DFT results

Q: What does a photodiode's simulation (drift-diffusion, with HSE06's gap and AMSET on r2SCAN's bands) give for NaGe2N3 (Cmc21, #36) (wavelength: 355, thickness: 2000, diameter: 50, bias: 3, gap: HSE06, bands: semilocal)?
A: The quantum efficiency at 355 nm is 0.00 % and the bandwidth-efficiency product is 0.00 GHz.

Q: What does a photodiode's simulation (drift-diffusion, with HSE06's gap and AMSET on r2SCAN's bands) give for sphalerite-type CdTe?
A: The quantum efficiency at 355 nm is 100 %.

Task: estimate the a photodiode's simulation (drift-diffusion, with HSE06's gap and AMSET on r2SCAN's bands) result for Mg5Se4S (Cmc21) (wavelength: 355, thickness: 2000, diameter: 80, bias: 5, gap: HSE06, bands: semilocal).
Answer: quantum efficiency at 355 nm 0.00 % and bandwidth-efficiency product 0.00 GHz

Q: What does a photodiode's simulation (drift-diffusion, with HSE06's gap and carriers and r2SCAN's spectrum) give for Ba3Lu4O9 (R3, #146) (wavelength: 355, thickness: 2000, diameter: 50, bias: 3, gap: HSE06, bands: hse06)?
A: The quantum efficiency at 355 nm is 0.00 % and the bandwidth-efficiency product is 0.00 GHz.

Task: estimate the a photodiode's simulation (drift-diffusion from r2SCAN+rVV10 and HSE06, with an input set by hand) result for Na2Si2S5 (Cmcm, #63) (wavelength: 355, thickness: 2000, diameter: 80, bias: 5, gap: HSE06, bands: semilocal, hole mobility: 0.8) (remark: with an input set by hand).
Answer: quantum efficiency at 355 nm 0.00 % and bandwidth-efficiency product 0.00 GHz